Calculated properties

formula  space group  system  theory  remark  isotropic ⁹¹Zr HFCC [MHz]
ZrSiO4  I41/amd  F on O's site, charge 0, spin 1/2, about Cs symmetry, nucleus: Zr with 7 O at 2.12 to 2.34 Å, with the most spin  DD-PBE0 on HSE06 geometries  hardly checked against measurements for such a metal; this charge is never the stable one; much of the isotropic part may be the PAW potential's error; the isotropic part is numerically unsure by about 3 MHz; the orbital term is left out, and may be large; the isotropic part lacks core polarization  135